DFT results

r²SCAN+rVV10 with HSE06 band edges predicts that InGaAs2(112) [P-4m2] [zincblende (110)] on AlInAs2(112) [P-4m2] [zincblende (110)], fit 2 (remark: not checked against measurements) has a valence-band edge of InGaAs2 above that of AlInAs2 of 0.30 eV and a conduction-band edge of InGaAs2 above that of AlInAs2 of -0.54 eV.